First-principles data

formula; space group; case; method; remark; defect formation energy [eV]
ZrTiSe3Te; Pm; neutral Se vacancy (site 2 of 3), 24-atom cell, from the pure elements; SevenNet-0 (machine-learned potential); doubtful: it includes the strain energy of another functional's geometry; 2.05
EuY2Se4; I-42d; V_Eu (q = 0) center, 28-atom cell, chemical potentials of the pure elements; PET-OMat-S (machine-learned potential); -; 3.63
PbSiC2; P3m1; Si_C (q = 0) center (site 6 of 6), 36-atom cell, chemical potentials of the pure elements; MACE-MPA-0 (machine-learned potential); -; -0.37
tetragonal LaC2; I4/mmm; V_C (q = 0) center, 24-atom cell, La-rich growth conditions; MACE-MPA-0 (machine-learned potential); -; 1.19
Sc4AlInN6; Cmmm; V_N (q = 0) center (site 1 of 4), 24-atom cell, chemical potentials of the pure elements; AM05; doubtful: it includes the strain energy of another functional's geometry; 2.23
δ3-MoN; -; V_N (q = 0) center (site 2 of 2), 32-atom cell, Mo-rich growth conditions; MACE-MPA-0 (machine-learned potential); -; 0.54
ordered InP0.75As0.25; R3m; V_In (q = 0) center (site 3 of 4), biaxially strained by +1% in the (0001) plane ({111} in cubic notation), cell of 32 atoms, elemental reference states; vdW-DF-C09; doubtful: it includes the strain energy of another functional's geometry; 3.59
Mg4H2O5; P-3m1; V_O (q = 0) center (site 2 of 3), 44-atom cell, chemical potentials of the pure elements; PBE+D3(BJ); -; 3.94
Ni; Fm-3m; neutral Ni interstitial, 27-atom cell, from the pure elements; DFT (PBEsol); doubtful; 6.07
LaYAl6; P-6m2; V_La (q = 0) center, 48-atom cell, chemical potentials of the pure elements; DFT (PBE); doubtful: it includes the strain energy of another functional's geometry; 3.39
In2GaAlO6; P-6m2; Ga_In (q = 0) center, 30-atom cell, chemical potentials of the pure elements; DFT (PBE); doubtful: it includes the strain energy of another functional's geometry; -0.98
Sc2InAlN4; Pmm2; V_In (q = 0) center, 32-atom cell, chemical potentials of the pure elements; r²SCAN+rVV10; doubtful: it includes the strain energy of another functional's geometry; 5.22